With HSE06 hybrid DFT, we obtain for a (001)-oriented surface of CaNiSi2 (Cmcm, orthorhombic) (thickness t = 5.8 Å) (remark: doubtful) a N(E) within ~0.2 eV of EF of 0.405 states/eV per atom.

With r2SCAN meta-GGA, we obtain for a (101)-oriented surface of RhCo (I41/amd, tetragonal) (thickness t = 13.0 Å) a N(E) within ~0.2 eV of EF of 0.906 states/eV per atom, a spin polarisation in the vicinity of the Fermi level of -52.53 % and a maximum atom-resolved spin moment of 2.315 Bohr magnetons.

With r2SCAN+D4, we obtain for a (11-20)-oriented surface of LuLaO2 (R-3m, rhombohedral) (thickness t = 8.4 Å) a N(E) within ~0.2 eV of EF of 0.455 states/eV per atom.

With r2SCAN meta-GGA, we obtain for the (100) surface of Pd3AsSe (C2/m) (15.3 Å film) a N(E) within ~0.2 eV of EF of 0.499 states/eV per atom.

With LDA (VWN), we obtain for a (110)-oriented surface of Rh2CoAl3 (P4/mmm, tetragonal) (thickness t = 8.3 Å) a N(E) within ~0.2 eV of EF of 0.513 states/eV per atom and a maximum atom-resolved spin moment of 0.000 Bohr magnetons.

Calculations on a (110)-oriented surface of ordered ZrIn0.5Al0.5 (P4/mmm, tetragonal) (thickness t = 6.5 Å) with DFT-LDA yield a N(E) within ~0.2 eV of EF of 0.995 states/eV per atom.

With r2SCAN meta-GGA, we obtain for a (100)-oriented surface of Ti2Ag (I4/mmm, tetragonal) (thickness t = 7.3 Å) a N(E) within ~0.2 eV of EF of 1.208 states/eV per atom.

With HSE06 hybrid DFT, we obtain for a (0001)-oriented surface of D019 Co3Pt (P63/mmc, hexagonal) (thickness t = 8.2 Å) (remark: doubtful) a N(E) within ~0.2 eV of EF of 0.275 states/eV per atom and a spin polarisation in the vicinity of the Fermi level of -31.59 %.

Calculations on a (001)-oriented surface of Au6CuAl2 (Fmmm, orthorhombic) (thickness t = 12.4 Å) with GGA-PBEsol (remark: doubtful) yield a N(E) within ~0.2 eV of EF of 0.321 states/eV per atom.

Calculations on the (110) surface of Ca3AgIn2 (P4/mmm) (13.1 Å film) with GGA-PBEsol (remark: doubtful) yield a N(E) within ~0.2 eV of EF of 0.563 states/eV per atom.

Calculations on a (110) slab of Ba2Zn (slab thickness of about 12 Å) with GGA-PBEsol yield a N(E) within ~0.2 eV of EF of 1.087 states/eV per atom.

Calculations on a (001)-oriented surface of SrLaAu3 (Cmcm, orthorhombic) (thickness t = 4.6 Å) with r2SCAN+rVV10 yield a N(E) within ~0.2 eV of EF of 0.670 states/eV per atom.

With MGGAC, we obtain for PrCo2B2 (I4/mmm, tetragonal) a N(E) within ~0.2 eV of EF of 0.909 states/eV per atom, a spin polarisation in the vicinity of the Fermi level of 62.00 % and a maximum atom-resolved spin moment of 2.030 Bohr magnetons.

Calculations on a (010)-oriented surface of SrAg2GaSn (Imm2, orthorhombic) (thickness t = 9.0 Å) with r2SCAN meta-GGA yield a N(E) within ~0.2 eV of EF of 0.537 states/eV per atom.

With GGA-PBEsol, we obtain for a (101)-oriented surface of TaPd5Al4 (P4/mmm, tetragonal) (thickness t = 5.8 Å) a N(E) within ~0.2 eV of EF of 0.543 states/eV per atom.

Calculations on a (10-10)-oriented surface of Pd2AuZn6 (P-62m, hexagonal) (thickness t = 6.4 Å) with r2SCAN meta-GGA yield a N(E) within ~0.2 eV of EF of 0.396 states/eV per atom.

Calculations on UCoSn (P-62m, hexagonal) with r2SCAN meta-GGA (remark: doubtful) yield a N(E) within ~0.2 eV of EF of 0.718 states/eV per atom, a spin polarisation in the vicinity of the Fermi level of 68.63 % and a maximum atom-resolved spin moment of 2.283 Bohr magnetons.

Calculations on a (11-20)-oriented surface of Fe5Pt (R-3m, rhombohedral) (thickness t = 5.8 Å) with r2SCAN meta-GGA (remark: not the ground state) yield a N(E) within ~0.2 eV of EF of 0.750 states/eV per atom, a spin polarisation in the vicinity of the Fermi level of -71.23 % and a maximum atom-resolved spin moment of 3.292 Bohr magnetons.

With r2SCAN meta-GGA, we obtain for tantalum monoxide (TaO) (Pm-3m, cubic) a N(E) within ~0.2 eV of EF of 0.270 states/eV per atom.

Calculations on the (001) surface of Nb6Mn5Ru (Immm) (12.9 Å film) with GGA-PBEsol yield a N(E) within ~0.2 eV of EF of 0.758 states/eV per atom.

Calculations on a (100)-oriented surface of Ta4Ru (I4/m, tetragonal) (thickness t = 7.2 Å) with HSE06 hybrid DFT yield a N(E) within ~0.2 eV of EF of 0.587 states/eV per atom.

Calculations on a (001)-oriented surface of Ti5In6 (Immm, orthorhombic) (thickness t = 19.8 Å) with WC yield a N(E) within ~0.2 eV of EF of 1.036 states/eV per atom.

Calculations on the (110) surface of VMn2Co (Fm-3m) (8.0 Å film) with r2SCAN meta-GGA (remark: doubtful) yield a N(E) within ~0.2 eV of EF of 0.436 states/eV per atom, a spin polarisation in the vicinity of the Fermi level of -18.01 % and a maximum atom-resolved spin moment of 3.490 Bohr magnetons.

With vdW-DF3-opt1, we obtain for a (100)-oriented surface of SrPdCuAsSb (P4/nmm, tetragonal) (thickness t = 9.0 Å) (remark: doubtful) a N(E) within ~0.2 eV of EF of 0.389 states/eV per atom.

Calculations on Cr3Si4 (I4/mmm, tetragonal) with HSE06 hybrid DFT yield a N(E) within ~0.2 eV of EF of 0.229 states/eV per atom.

With TM, we obtain for the (100) surface of Ag4Cu3 (C2/m) (9.4 Å film) a N(E) within ~0.2 eV of EF of 0.316 states/eV per atom.

With HSE12s, we obtain for a (110)-oriented surface of V5RhPt4 (P4/mmm, tetragonal) (thickness t = 3.8 Å) a N(E) within ~0.2 eV of EF of 0.808 states/eV per atom.

With vdW-DF-cx, we obtain for a (100)-oriented surface of YZrAs (P4/nmm, tetragonal) (thickness t = 4.1 Å) a N(E) within ~0.2 eV of EF of 1.752 states/eV per atom.

With DFT-LDA, we obtain for a sheet of As3Se4 (R-3m) (2 layers) (remark: doubtful) a N(E) within ~0.2 eV of EF of 0.379 states/eV per atom.

Calculations on Rh2Pt (I4/mmm, tetragonal) with mBEEF yield a N(E) within ~0.2 eV of EF of 1.409 states/eV per atom and an average vF of 4.578 10⁵ m/s.

Calculations on a (110)-oriented surface of V3Au2 (I4/mmm, tetragonal) (thickness t = 8.6 Å) with r2SCAN meta-GGA yield a N(E) within ~0.2 eV of EF of 0.756 states/eV per atom.

With HISS, we obtain for a (110)-oriented surface of Zr4CrZn3 (P4/mmm, tetragonal) (thickness t = 9.3 Å) a N(E) within ~0.2 eV of EF of 0.355 states/eV per atom, a spin polarisation in the vicinity of the Fermi level of -24.68 % and a maximum atom-resolved spin moment of 3.620 Bohr magnetons.